Simulation summary

formula & symmetry & system & theory & remark & result \\
\hline
Pb4CdS3Se2 & R3m & (11-20) surface, 8.3 Å film & DFT-LDA & - & electron affinity 3.69 eV \\
InSc$_{6}$YN$_{8}$ & R3m & neutral scandium vacancy (site 5 of 6), 48-atom supercell, elemental reference states & GGA-PBEsol & doubtful & energy of formation 9.61 eV \\
Cs4AgI3 & Cmmm & Hg substituting for Ag, 1 in 4 & HSE & - & calculated widest DOS gap near the Fermi level E$_{F}$ 1.863 eV; calculated E$_{LUMO}$ − E$_{HOMO}$ 0.501 eV; total magnetic moment per cell 1 Bohr magnetons; largest atomic spin magnetic moment 0.314 Bohr magnetons \\
MoMg$_{3}$O$_{6}$ & R$\bar{3}$ & - & DD-RSH-CAM & - & calculated widest DOS gap near the Fermi level E$_{F}$ 5.202 eV; calculated E$_{LUMO}$ − E$_{HOMO}$ 5.202 eV \\
Ca$_{2}$SrTe$_{3}$ & Immm & - & vdW-DF3-opt2 & - & m$_{h}$* (harmonic average over directions) 0.327 m_0; Hill shear modulus 25.01 GPa; E$_{Hill}$ 61.84 GPa; ν (Hill average) 0.236; longitudinal sound velocity v$_{l}$ (polycrystalline) 3.966 km/s \\
Cu$_{2}$PbBaTe$_{4}$ & Imma & - & r²SCAN+SOC & doubtful: it includes the strain energy of another functional's geometry & enthalpy of mixing ΔH$_{mix}$ from the P4/nmm end members BaCuTe$_{2}$ and PbCuTe$_{2}$ -7.421 meV/atom \\
Sn$_{2}$Ti & Fddd & - & HSE & - & calculated band gap 0.00 eV \\
Mo$_{2}$TiSe$_{2}$Te$_{4}$ & P3m1 & neutral molybdenum vacancy (site 2 of 2), 36-atom supercell, elemental reference states & MACE-MPA-0 (machine-learned potential) & doubtful: it includes the strain energy of another functional's geometry & energy of formation 2.13 eV \\
ZnCaPH(11$\bar{2}$0) surface & R$\bar{3}$m & 4.0 Å thin film & GGA-PBEsol & - & surface energy γ 0.75 J/m² \\
Nb$_{3}$S$_{4}$ & P6$_{3}$/m & - & HSE & - & DOS near E$_{F}$ (about ±0.4 eV) 0.286 states/eV per atom \\
AgPd$_{2}$Hf(110) surface & P4/mmm & 9.6 Å thin film & r²SCAN & - & nearest-neighbor distance averaged over all atoms 2.705 Å; film thickness (nucleus to nucleus) 7.575 Å; min. internuclear distance 2.658 Å \\
SiTe & C2 & sheet, 1 ML & r²SCAN+D3(BJ) & - & calculated E$_{g}$^dir 0.969 eV \\
NiYGe$_{2}$(001) surface & Cmcm & 4.1 Å thin film & r²SCAN & - & calculated band gap 0.00 eV \\
GaIn$_{7}$Se$_{5}$S$_{3}$ & Pm & - & rVV10 & - & lowest optical phonon frequency at Γ (imaginary shown as negative) 33.52 cm⁻¹ \\
Ga$_{4}$InP$_{2}$As$_{3}$ & I$\bar{4}$m2 & - & r²SCAN & - & m$_{h}$* (harmonic average over directions) 0.155 m_0 \\
RuNiCu8Al2 & P3m1 & neutral Al vacancy (next to 8 Cu), 36-atom cell, from the pure elements & vdW-DF-cx & doubtful: it includes the strain energy of another functional's geometry & energy of formation 1.41 eV \\
Pt3Ag2 & - & (0001) film, about 12 Å thick, with Cu for the outermost Pt & HSE & - & calculated band gap 0.00 eV \\
Cu$_{4}$IrHf & F$\bar{4}$3m & scandium-on-hafnium substitution, 1/4 substitution & HSE & - & DOS near E$_{F}$ (about ±0.4 eV) 0.525 states/eV per atom \\
Cu$_{2}$Pd$_{6}$Ge & P$\bar{6}$2m & - & r²SCAN+D3(BJ) & - & DOS near E$_{F}$ (about ±0.4 eV) 0.524 states/eV per atom \\
W$_{8}$NbTa$_{3}$ & P3m1 & - & HSE & - & DOS near E$_{F}$ (about ±0.4 eV) 0.430 states/eV per atom \\
Ga$_{2}$SSe$_{2}$ & Cm & - & r²SCAN & - & volume per atom 24.3 Å3/atom \\
Al$_{2}$Pd & Pnma & gallium-on-aluminum substitution (10-fold site), 1/16 substitution & GGA-PBEsol & - & DOS near E$_{F}$ (about ±0.4 eV) 0.223 states/eV per atom \\
Zr2Ag3 & I4/mmm & - & r²SCAN & - & E$_{f}$ -0.07 eV per atom \\
Ag2ZnAsSe3S & P1 & - & PET-MAD-S 1.6 (machine-learned potential) & - & Hill shear modulus 9.64 GPa; E$_{Hill}$ 27.16 GPa; ω$_{max}$(Γ) of the simulation cell 275.4 cm⁻¹; enthalpy of mixing ΔH$_{mix}$ from the I$\bar{4}$ end members Ag$_{2}$ZnAsS$_{4}$ and Ag$_{2}$ZnAsSe$_{4}$ 1.847 meV/atom; ν (Hill average) 0.409; longitudinal sound velocity v$_{l}$ (polycrystalline) 3.462 km/s \\